1. a-SiO2 (4.1 OH/nm²), band of the antisymmetric Si-Cl stretch of Cl bonded to Si (mixed with the motion of the slab's own bonds; the higher in wavenumber of 2 such; one mode per cell) at the reacting site after the step O-H* + SiCl4 → O-SiCl3* + HCl, 1.5 nm² cell: rev-vdW-DF2 (remark: such values missed their lab check in r2SCAN+rVV10; one small patch, and a learned potential made the glass; the product may have lower forms; less sure, as it couples to atoms that were held) harmonic vibrational wavenumber ν̃ 611 1/cm
2. Si(100)-(2×1) surface made up of H–Si–Si–OH dimers with all OH groups on one side of the row, band of the O-H stretch of hydrogen-bonded OH bonded to Si (one mode per cell) at the reacting site after the step O-H* + Hf(NEtMe)4 → O-Hf(NEtMe)3* + HNEtMe, 1.2 nm² cell: rev-vdW-DF2 (remark: the product may have lower forms) harmonic vibrational wavenumber ν̃ 2968 1/cm